First-principles data

| crystal | space group | system | theory | remark | result |
|---|---|---|---|---|---|
| a-InGaO (In:Ga = 3:1) | - | In atom (bonded to 6 O at 2.07 to 2.27 Å), melt-quench model no. 4, without defects | r2SCAN meta-GGA | such values missed their lab check, which had only other elements; a learned potential made the glass | C_Q(¹¹⁵In) -215 MHz; EFG asymmetry parameter η 0.81 |
| amorphous HfO2 surface with an OH density of 6.7 nm⁻² | - | reaction O-H* + HfCpCl3 → O-HfCl3* + CpH (HfCpCl3 = trichloro(cyclopentadienyl)hafnium) at a full inhibitor layer of bis(dimethylamino)dimethylsilane (bound by SiMe2(NMe2)2 + H* → SiC4H12N* + C2H7N; 1.7 per nm²), less one molecule per cell,, in-plane cell area 1.19 nm² | r2SCAN+rVV10 | not checked against measurements; one patch of a glass that a learned potential made; other bonds change too | reaction energy between isolated reactants and isolated products -0.67 eV |
| bare NiAl(110) | - | reaction [C6H6N]* + Hf(NMe2)4 → NMe2* + [C6H6N]Hf(NMe2)3 (Hf(NMe2)4 = tetrakis(dimethylamido)hafnium) at a full inhibitor layer of aniline (bound by aniline → C6H6N* + ½ H2; 4.3 per nm²), less one molecule per cell,, 0.92 nm² cell | r2SCAN+rVV10 | not checked against measurements; crowded by its periodic images; from a constrained structure, not a true saddle | reaction barrier from the adsorbed state 2.11 eV |
| amorphous In-Ga-Zn-O (In:Ga:Zn = 3:1:2) | - | O atom (bonded to 2 In, 1 Ga and 1 Zn; 3.94 Å from the defect) at an O vacancy (charge 0; the missing O was bonded to 4 In; nearest metals In at 1.7 Å, In at 2.1 Å, In at 2.2 Å, In at 2.4 Å and Ga at 3.4 Å) | LAK on r2SCAN geometries | such values missed their lab check; a learned potential made the glass; includes a lasting rearrangement of the glass; the sign means little, as η is near 1 | ¹⁷O quadrupole coupling C_Q (eQV_zz/h) -3.01 MHz |
| AlN (wurtzite), Be content 4.17% and Hf content 4.17% of cation sites | - | zero pressure, one Al44Be2Hf2N48 SQS | HSE06 hybrid DFT | - | open-circuit LA velocity along c, vL^D 10.16 km/s |
| gas-phase reaction In(NMe2)3 + H2O → In(NMe2)2(OH) + HNMe2 | - | - | ωB97M(2)//PBE0-D3(BJ) | not checked against measurements; the saddle lies below the separated products; the reactants first form a complex; the barrier from the reactants' complex may be much higher | single-step enthalpy of the transition state relative to separated reactants at 298 K -44.1 kJ mol⁻¹ |
| SiO2 glass | - | reaction Si-O + HF → Si-F + H-O of one molecule with one Si-O bond, breaking one 1.62 Å bond, chosen for its low saddle-point energy, between an attacked Si with 4 O ligands and a leaving O linking 2 Si at an angle of 128° | PBE0-D3(BJ) on r2SCAN+rVV10 geometries | a learned potential made the glass; the highest of 2 saddles | calculated HOMO–LUMO gap of the transition-state cell at Γ 8.21 eV |
| the reaction Ru(cod)(CO)3(g) + 8 HCOOH(g) → Ru(s) + 19 CO(g) + 14 H2(g) | - | cod: 1,5-cyclooctadiene | optB88-vdW//rev-vdW-DF2 | this method missed its lab check, putting depositions too far uphill | electronic reaction energy ΔEr 21.22 eV; free energy of reaction, ΔGr, at 200 °C and a partial pressure of 1 bar for each gas 1.32 eV; free energy of reaction, ΔGr, at 300 °C and a partial pressure of 1 bar for each gas -2.04 eV; free energy of reaction, ΔGr, at 400 °C and a partial pressure of 1 bar for each gas -5.41 eV |
| HfO2 + 6.25 at.% Ce (cation basis), orthorhombic Pbca, antipolar | - | lattice-matched to the polar phase's (001) plane under -1% biaxial strain, own minimum-energy orientation, cation disorder from a single Hf30Ce2O64 SQS | HSE06 on r2SCAN+rVV10 geometries | not checked against measurements | calculated band-gap energy (counting any defect levels) 4.22 eV |
| diamond cubic Si | Fd-3m | Pd on Si's site, neutral, 1e20 defects/cm³ | r2SCAN + T-matrix and Boltzmann transport | this method missed its lab check; rough, as its electronic state depends on the k-points; rough, as an atom is too loosely held to be harmonic | average phonon-defect scattering rate at 1 THz due to the mass difference only 0.24 ns⁻¹; average phonon-defect scattering rate at 1.5 THz due to the mass difference only 1.6 ns⁻¹; average phonon-defect scattering rate at 2 THz due to the mass difference only 8.0 ns⁻¹; average phonon-defect scattering rate at 3 THz due to the mass difference only 230 ns⁻¹; average phonon-defect scattering rate at 4 THz due to the mass difference only 93 ns⁻¹; average phonon-defect scattering rate at 6 THz due to the mass difference only 57 ns⁻¹ |
| amorphous InGaZnO4 of low density (5.24 g/cm³) | - | O atom (bonded to 3 In; 3.76 Å from the defect) at an O vacancy (charge +2; the missing O was bonded to 2 In and 1 Zn; nearest metals In at 2.0 Å, In at 2.1 Å, Zn at 2.3 Å, Ga at 3.1 Å and Zn at 3.2 Å) | r2SCAN meta-GGA | not checked against measurements; a learned potential made the glass; includes a lasting rearrangement of the glass; without the cell's charged background, about 0.2 eV higher per unit of positive charge; with the core hole its sign may differ | initial-state O 1s core-level shift (CLS) from the mean O binding energy in the defect-free film -0.08 eV; defect-induced initial-state shift in the O 1s binding energy of the same atom 0.24 eV |
| Cl at the Σ27 (115) symmetric tilt grain boundary (tilt axis [1-10]) in fcc Cu | - | one solute per 1.00 nm² of boundary area | DFT (PBEsol) | the same calculation in r2SCAN missed its lab check | solute segregation energy to the lowest-energy site from a substitutional site in bulk Cu (negative if bound) -0.45 eV |
| protonolysis reaction B(CH3)3(g) + HCOOH(g) → B(CH3)2(OCHO)(g) + CH4(g) | - | - | transition-state theory with Eckart tunneling on CCSD(T)//ωB97X-D3(BJ) | the same calculation in ωB97M-V missed its lab check on rates | log10 k_HPL at 100 °C (k in cm³/molecule/s) -21.0; log10 k_HPL at 200 °C (k in cm³/molecule/s) -19.8; log10 k_HPL at 300 °C (k in cm³/molecule/s) -19.0; log10 k_HPL at 400 °C (k in cm³/molecule/s) -18.3 |
| bare m-WO3(001) surface | - | ordered monolayer of the thiol C6H6S (R-SH → RS* + H*, R = phenyl, H* on a surface anion), coverage 1.84 molecules nm⁻², 1 per surface cell | r2SCAN+rVV10 on rev-vdW-DF2 geometries | this kind of calculation missed its lab check; such changes were mostly too negative; protons moved, so the layer isn't quite the equation's product | coating-induced vacuum level shift without band bending -1.20 eV |
| Ru_W defect 2.2 Å below the W(110) surface | - | - | rev-vdW-DF2 | - | Δz of Ru from the topmost clean-surface atoms (positive outward) -2.21 Å; off-site relaxation distance of ruthenium 0.04 Å; Ru–W NN distance 2.74 Å; q_Bader(Ru) -0.61 e; greatest distance moved by a host atom 0.06 Å |
| alpha-Al2O3 | - | zirconium at the aluminum position (ZrAl), defects of charge +1 at 1×10²⁰ cm⁻³, no scattering by free electrons or holes, mean over crystal directions | r2SCAN + T-matrix and Boltzmann transport | this method missed its lab check on dopants that give free carriers; the defect's scattering is probably a little low | κ_lat at 300 K with the defect modeled as a pure force-constant perturbation 32.2 W m⁻¹ K⁻¹ |
| Pca2₁ Hf0.5Zr0.5O2 with 25% Ce on the cation sites | - | zero pressure, one Hf12Zr12Ce8O64 SQS | r2SCAN+rVV10 | - | crystallographic density 7.868 g/cm3; effective polar phonon frequency 267 1/cm |
| atomic argon (one atom) on a freestanding monolayer h-BN nanosheet with a single B-site vacancy | - | - | r2SCAN+rVV10 | - | zero-point vibrational energy (ZPVE) correction at the penetration transition state, referenced to the free gas 0.040 eV |
| clean β-Ga2O3(010) | - | ligand transfer O* + Hacac → O-H* + acac*, which hands acac to a top Ga atom (originally bonded to 3 O), 1.37 nm² slab cell | r2SCAN+rVV10 | not checked against measurements; no saddle was found; the barrier from the intact adsorbed state is unknown; the surface is metastable, as it has a lower form | activation energy from the initial state 0.00 eV |
| ZnO(10-10) (wurtzite, clean surface) | - | surface O atom (bonded to 3 Zn; level with the surface's top heavy atom; one of 8 alike) | r2SCAN+rVV10 | - | shortest O–Zn bond length 1.84 Å; longest O–Zn bond length 1.91 Å |
| amorphous In-Ga-Zn-O (In:Ga:Zn = 1:1:4) | - | In atom (bonded to 5 O; 3.80 Å from the defect) at interstitial H (charge +1; as a hydroxyl; nearest metals Zn at 2.3 Å, Zn at 2.5 Å, Zn at 2.5 Å, In at 2.6 Å and Ga at 2.7 Å) | LAK on r2SCAN geometries | such values missed their lab check, which had only other elements; a learned potential made the glass | C_Q(¹¹⁵In) -266 MHz |
| the reactant complex of the gas-phase reaction Ru(C2H5)Cp(CO)2 + Si(O)(OSiH3)3 → Ru(CH3CH)Cp(CO)2 + Si(OH)(OSiH3)3 | - | doublet; second reactant: a molecular model of a non-bridging oxygen, which is an Si-O radical; surface modeled: silica | PBE0-D3(BJ)//ωB97X-D3(BJ) | not checked against measurements | ΔH_298 with respect to the isolated reactants -102.2 kJ mol⁻¹ |
| [MoF3(OH)3]²⁻ anion in water | - | oct., spin mult. 3 | ωB97M-V/SMD//B3LYP-D4 with no outer waters | a species may have a lower form | HOMO eigenvalue -7.433 eV; LUMO energy level (E_LUMO, potentially a diffuse state) 0.682 eV; implicit solvation energy -913.0 kJ mol⁻¹; μ (center-of-mass origin) 7.11 D |
| amorphous phase of Co20Al80 | - | from a melt-quench simulation | r2SCAN on PBEsol geometries | a learned potential made the glass | approximate Co share of the PDOS at EF 72 %; approximate Al share of the PDOS at EF 28 % |
| Si at the Σ5 (210)[001] symmetric tilt grain boundary in bcc Mo | - | 1.13 solute atoms per nm² | DFT (PBEsol) | the same calculation in r2SCAN missed its lab check | solute segregation energy from its most stable site in bulk Mo to the most favourable segregation site (negative for exothermic segregation) -1.27 eV |
| 5L-MoS2 (AbA BcB CaC AbA BcB) | - | stacking listed bottom to top, anions in uppercase | rev-vdW-DF2 with spin-orbit coupling | not checked against measurements | V_2 − V_1 (mean electrostatic potential at each layer's atoms, layers numbered from the bottom) -52.8 mV; V_3 − V_2 (mean electrostatic potential at each layer's atoms, layers numbered from the bottom) -62.9 mV; V_4 − V_3 (mean electrostatic potential at each layer's atoms, layers numbered from the bottom) -63.1 mV; V_5 − V_4 (mean electrostatic potential at each layer's atoms, layers numbered from the bottom) -71.2 mV |
| rutile SnO2 | P42/mnm | interstitial O, charge +1, spin 1/2, about C1 symmetry, nucleus: Sn with 6 O at 1.96 to 2.11 Å, 2.11 Å from the atom with the most spin | HSE06 hybrid DFT | the isotropic part lacks core polarization | isotropic component of the tin-119 hyperfine tensor 34.0 MHz; axial hyperfine parameter b(¹¹⁹Sn) in A∥ = a + 2b -2.70 MHz |
| Σ5 (310)[001] symmetric tilt grain boundary in L12 Al3Sc | - | - | r2SCAN meta-GGA | not checked against measurements | grain boundary formation energy 0.948 J/m2; ΔV/A 0.36 Å |
| one N atom in Ir(111) (substitutional site, top surface layer) | - | N moves off-site on relaxation | BEEF-vdW on rescaled rev-vdW-DF2 geometries | the same calculation in rev-vdW-DF2 missed its lab check on pure metals; metastable, as the impurity lies lower away from the site | ΔE_sub (N from NH3(g) − 3/2 H2(g), Ir to Ir(s)) 2.30 eV; segregation energy E_seg with respect to the same type of site at a depth of 4.4 Å (negative if this site is favoured) -2.24 eV |
| initial complex formed between GaF3 and HCOOH in the gas phase before protolytic cleavage to Ga(HCOO)F2 and HF | - | spin singlet | PW6B95-D3(BJ)//ωB97X-D3(BJ) | not checked against measurements | ΔH_298 with respect to the isolated reactants -139.1 kJ mol⁻¹ |
| gas-phase dissociative electron attachment e⁻ + Hf(NMe2)(OH)2 → Hf(OH)2⁻ + NMe2 | - | - | PBE0-D3(BJ)//ωB97X-D3(BJ) | not checked against measurements | thermodynamic threshold (T = 0 K) 3.59 eV |
| gaseous WO(OH)⁻ | - | triplet, anion of: hydroxooxotungsten | ωB97X-D3(BJ) | a ground state's spin is unsure | minimum W–O distance between central atom and ligand 1.730 Å; longest centre–ligand distance r_max(W–O) 1.954 Å; O–W–O angle 154 deg |